Calculated properties

Formula & Space group & Case & Functional & Remark & Result \\
\hline
2H-MoS$_2$ & P6$_3$/mmc, no. 194 & interstitial hydrogen atom next to an interstitial hydrogen atom, 2H polytype, at the measured lattice, charge 0, atom: S with 3 Mo at 2.38 to 2.40 Å, 2.2 Å from the defect & HSE06 ΔSCF on r2SCAN geometries & such values missed their lab check, which had only other elements & core-level S 2p binding-energy shift (relative to the perfect crystal) 0.07 eV \\
diamond cubic Si & Fd$\bar{3}$m, no. 227 & carbon substitutional next to a sulfur substitutional, charge 0, atom: S with 3 Si at 2.30 to 2.31 Å, part of the defect & HSE06 ΔSCF on r2SCAN geometries & such values missed their lab check, which had only other elements; one k-point can split like atoms by about 0.3 eV; less sure, as charge may have moved towards the hole & core-level S 2p binding-energy shift (relative to S on Si's site at charge 0) 0.19 eV \\
2H-WS$_2$ & P6$_3$/mmc, no. 194 & missing sulfur atom, 2H polytype, at the measured lattice, charge 0, atom: S with 3 W at 2.37 Å, 3.2 Å from the defect & PBEsol ΔSCF on r2SCAN geometries & such values missed their lab check, which had only other elements & core-level S 2p binding-energy shift (relative to the perfect crystal) -0.09 eV \\
alpha-quartz SiO$_2$ & P3$_2$21, no. 154 & boron substitutional on silicon next to a sulfur substitutional on oxygen, charge -1, atom: S with 1 B at 2.02 Å and 1 Si at 2.04 Å, part of the defect & HSE06 ΔSCF on r2SCAN geometries & such values missed their lab check, which had only other elements & core-level S 2p binding-energy shift (relative to S on O's site at charge 0) -2.11 eV \\
β-Ga$_2$O$_3$ & - & fluorine substitutional on oxygen next to a sulfur substitutional on oxygen, charge +1, on the O site with 3 Ga at 1.84 to 1.94 Å, atom: S with 3 Ga at 2.18 to 2.31 Å, 1 F at 2.80 Å and 1 O at 2.82 Å, part of the defect & PBEsol ΔSCF on r2SCAN geometries & such values missed their lab check, which had only other elements & core-level S 2p binding-energy shift (relative to S on O's site at charge 0) 0.36 eV \\